First-principles data

KNiAu3(CN)6 (space group P312), 197Au Mössbauer spectrum by DFT (r2SCAN) => Au quadrupole splitting -9.06 mm/s, EFG Vzz (Au) -85.4 ×10²¹ V/m², asymmetry parameter of the electric field gradient at Au 0.06